Computed values

MnFe2Co [P2/m], -2% biaxial strain in the (001) plane by PBE → volume 11.1 Å³/atom
Al3As2Sb [P3m1] by revPBE+D3(BJ) → volume 24.1 Å³/atom